DFT results

ZnAlNO (Pca21), (100) surface, 13.7 Å film; DFT-HSE06; calculated bandgap 3.0 eV